## trisilylamine adsorbed on amorphous SiO2 with 4.1 OH per nm², molecular adsorbate, areal density 0.69 nm⁻²
ωB97M-V//r2SCAN+rVV10 results
remark: the same calculation in r2SCAN+rVV10 missed its lab check; one small patch, and a learned potential made the glass; the surface is metastable, as it has a lower form
E_ads (negative for stable adsorption): -0.78 eV

## atomic H adsorbed on Si(111), with one F on each top Si atom, coverage 0.87 per nm²
r2SCAN+rVV10 results
remark: not checked against measurements; an idealized termination; a bond of the surface opens
E_ads (negative for stable adsorption): -1.00 eV
adsorption energy E_ads, with ½ E(H2) as the adsorbate reference: 1.33 eV

## atomic O adsorbed on bare β-Si3N4(0001), coverage 0.67 per nm²
ωB97M-V//r2SCAN+rVV10 results
remark: not checked against measurements; the surface is metastable, as it has a lower form; a bond of the surface opens
E_ads (negative for stable adsorption): -4.39 eV
adsorption energy E_ads, with ½ E(O2) as the adsorbate reference: -1.72 eV

## Ta(NtBu)(NEt2)3 adsorbed on amorphous Al2O3 with 7.2 OH per nm², molecular adsorbate, areal density 0.45 nm⁻²
RPBE-D3//r2SCAN+rVV10 results
remark: not checked against measurements; one small patch, and a learned potential made the glass; the surface is metastable, as it has a lower form; at best metastable, as a reacted form is lower in r2SCAN+rVV10
E_ads (negative for stable adsorption): -1.30 eV

## Hhfac adsorbed on Rh(111), Hhfac: hexafluoroacetylacetone (enol)
r2SCAN+rVV10//rev-vdW-DF2 results
remark: the same calculation in rev-vdW-DF2 missed its lab check; the slab's lower magnetic state isn't used
adsorption energy (negative values indicate binding): -2.55 eV
energy of formation from H2O(g), CH4(g), HF(g) and H2(g): 8.01 eV

## atomic F coadsorbed with 3.9 preadsorbed CO per nm² on Ru(0001), slab cell with a surface area of 1.02 nm²
optB88-vdW//rev-vdW-DF2 results
remark: the same calculation in rev-vdW-DF2 missed its lab check on clean surfaces
adsorption energy (negative values indicate binding): -4.30 eV
ΔE_ads relative to the clean surface (positive = weaker adsorption): -0.05 eV

## tBuOH adsorbed on bare Mo(110), molecular adsorbate, areal density 0.89 nm⁻²
rev-vdW-DF2 results
remark: the same calculation in r2SCAN+rVV10 missed its lab check
E_ads (negative for stable adsorption): -1.03 eV

## GaMe3 adsorbed on amorphous HfO2 with 6.7 F per nm², coverage 0.84 per nm², intact
r2SCAN+rVV10 results
remark: not checked against measurements; one small patch, and a learned potential made the glass; the surface is metastable, as it has a lower form
E_ads (negative for stable adsorption): -1.27 eV

## AlMe2Cl adsorbed on TiN(111), with a full layer of O in the places of the next N, and H on one O in three, coverage 1.08 per nm², intact
RPA@PBEsol//r2SCAN+rVV10 results
remark: not checked against measurements; an idealized termination; counts from the monomer, though the vapour can be largely dimers
E_ads (negative for stable adsorption): -1.71 eV

## HCOOH adsorbed on fluorinated wurtzite ZnO(10-10), with 11.9 F per nm², coverage 0.75 per nm², intact
RPBE-D3//r2SCAN+rVV10 results
remark: not checked against measurements; the surface is metastable, as it has a lower form; at best metastable, as a reacted form is lower in r2SCAN+rVV10
E_ads (negative for stable adsorption): -0.75 eV

## Cl adatom on clean GaP(110), surface concentration 0.80E14 cm-2
r2SCAN+rVV10 results
remark: this method missed its lab check
E_ads (negative for stable adsorption): -2.59 eV
adsorption energy E_ads, with ½ E(Cl2) as the adsorbate reference: -1.28 eV

## POF3 on PF3-precovered Ir(111) (2.9 PF3/nm²), slab cell with a surface area of 1.03 nm²
rev-vdW-DF2 results
remark: this method missed its lab check on clean surfaces
adsorption energy (negative values indicate binding): -0.52 eV
ΔE_ads relative to the clean surface (positive = weaker adsorption): -0.10 eV